When rhombohedral NaLuS$_2$ [R$\bar{3}$m] ((0001) biaxial strain, ε = -1.5%) is calculated with r2SCAN meta-GGA (remark: without LO-TO splitting), the top zone-centre optical mode is 298 1/cm.